Calculated properties

Compound & Space group & Case & Method & Remark & Result & experiment \\
\hline
γ-Ca$_{3}$(PO$_{4}$)$_{2}$ & - & Au interstitial (Au$_\text{i}$) & the study of a defect (r2SCAN, against HSE06's band edges) & - & defect's formation energy in mid-gap, under the growth that favours it 6.03 eV; mid-gap cost of interstitial Au from its element 6.03 eV & - \\
tetragonal Ba$_{2}$HfZrPd$_{4}$ & P4/mmm & - & DFT (r2SCAN) & - & shear modulus 26 GPa; Young's modulus 70 GPa & - \\
orthorhombic CrPt$_{4}$Ga$_{2}$ & Ibam & - & DFT (r2SCAN) & - & density 15.20 g/cm³; cohesive energy 5.04 eV/atom; states at Fermi level 0.313 per eV per atom & - \\
WGe & P213 & - & DFT (r2SCAN) & - & net magnetic moment 0.00 μB/atom & - \\
tetragonal Ti$_{2}$W$_{7}$N$_{10}$ & P4/mbm & without spin polarization & DFT (r2SCAN) & - & volume 11.0 Å³/atom & - \\
rhombohedral BaCN$_{2}$ & - & without spin polarization & DFT (r2SCAN) & - & volume 20.0 Å³/atom & - \\
monoclinic CsRb$_{11}$(OCN)$_{12}$(1 0 1) slab & C2 & - & DFT (r2SCAN) & - & surface energy 0.21 J/m2 & - \\
tetragonal Pb$_{2}$HfO$_{6}$ & P4$_{2}$/mnm & - & r2SCAN+rVV10 & - & volume 13.4 Å³/atom & - \\
hexagonal Na$_{2}$O$_{2}$ & P$\bar{6}$2m & - & r2SCAN+rVV10 & - & bulk modulus 60 GPa & - \\
tetragonal Li$_{2}$AgMg$_{2}$In$_{3}$S$_{8}$ & P$\bar{4}$ & - & DFT (r2SCAN) & - & bulk modulus 49 GPa & - \\
LiSn2O3(OH)3 & Cm & scheme: MBD-FI, parts: layers & HSE06+MBD-FI (on r2SCAN+rVV10's structures) & unreliable with an alkali metal & exfoliation energy in HSE06+MBD-FI 88.7 meV/Å² & - \\
hexagonal K$_{2}$Ba$_{3}$Sb$_{3}$ & P6$_{3}$/mcm & - & r2SCAN+rVV10 & - & density 4.26 g/cm³; energy above competing phases 77 meV/atom; cohesive energy 3.12 eV/atom; states at Fermi level 0.74 per eV per atom & - \\
Li2NiZnSb2 & I-42d & - & DFT (r2SCAN) & - & volume 18.4 Å³/atom & - \\
tetragonal Li$_{2}$MgPd$_{2}$(0 0 1) slab & I4/mmm & sites: 2 & the study of adsorption in the RPA (on RPBE's orbitals and structures) & - & energy of H on one atom less that at its best other site, in the RPA -0.24 eV; energy of CO on one atom less that at its best other site, in the RPA 0.12 eV & - \\
CsCuP2S6 & I4/mcm & - & the study of doping limits (r2SCAN, against HSE06's band edges) & - & p-type doping limit above the valence-band top 0.22 eV; n-type doping limit below the conduction-band bottom 1.45 eV & - \\
Y2V2Si3O12 & I41/acd & - & r2SCAN+U & - & shear modulus 85 GPa; Young's modulus 217 GPa & - \\
monoclinic Sb$_{2}$O$_{3}$ & P2$_{1}$/c & - & hybrid DFT (HSE06) & - & calculated band gap 3.45 eV & Sb2O3 (phase not stated): band gap 4.2 eV \\
cubic Cu$_{3}$TaTe$_{4}$ & P$\bar{4}$3m & - & HSE06 with spin-orbit coupling & - & excess of the least direct gap over the band gap by HSE06 with spin-orbit coupling 0.66 eV; narrowing of HSE06's band gap by spin-orbit coupling 0.14 eV & - \\
Hf5Sn3 & P63/mcm & (10-11) surface & DFT (r2SCAN) & - & surface energy 1.71 J/m2 & - \\
F1 Ga1 O4 W1 & C2/c, monoclinic & H(i) & the study of a defect (r2SCAN, against HSE06's band edges) & - & defect's formation energy in mid-gap, under the growth that favours it 0.07 eV & - \\
tetragonal LiNiVO$_{4}$ & P4$_{1}$22 & - & r2SCAN+U & - & volume 9.8 Å³/atom & - \\
ZnMnO2 & I-42d & - & hybrid DFT (HSE06) & - & largest atomic moment 4.02 μB; magnetisation 0.00 T; lead of parallel spins over the best other order -113 meV per magnetic atom & - \\
tetragonal KGaSe$_{2}$ & I$\bar{4}$m2 & - & r2SCAN+rVV10 & - & density 4.30 g/cm³; energy above competing phases 64 meV/atom; cohesive energy 3.41 eV/atom & - \\
Hf3Ti3N5 & C2/m & (13-3) surface & DFT (r2SCAN) & - & work function 2.57 eV & - \\
OsAsP & Pmn21 & - & an optimally tuned hybrid (PBE-based) & - & tuned share of exact exchange at short range 7.9 %; spread of the Wannier function that it's tuned on 2.64 Å² & - \\
orthorhombic Nb$_{5}$MoC$_{6}$ & Pmma & - & DFT (r2SCAN) & - & net magnetic moment 0.00 μB/atom & - \\
rhombohedral Ba$_{8}$Pd$_{11}$ & R$\bar{3}$m & - & DFT (r2SCAN) & the magnetic order is undecided & net magnetic moment 0.07 μB/atom & - \\
F1 K2 Rb1 Se1 & Pna21, orthorhombic & (010)-oriented surface & DFT (r2SCAN) & perhaps lowered by a distortion & surface energy 0.25 J/m2 & - \\
monoclinic NiZr$_{2}$Te$_{4}$ & Pm & without spin polarization & DFT (r2SCAN) & - & states at Fermi level 0.078 per eV per atom & - \\
tetragonal TlTcO$_{4}$ & I4$_{1}$/a & - & hybrid DFT (HSE06) & - & calculated least direct gap 2.92 eV; calculated band gap with spin-orbit coupling 2.79 eV & - \\
tetragonal Ti$_{2}$CuSb$_{3}$ & P$\bar{4}$m2 & - & DFT (r2SCAN) & - & density 7.35 g/cm³; energy above competing phases 71 meV/atom; cohesive energy 3.81 eV/atom; states at Fermi level 0.61 per eV per atom & - \\
monoclinic KBaCaYTe$_{4}$ & P2/m & - & r2SCAN+rVV10 & - & formation energy -1.82 eV/atom & - \\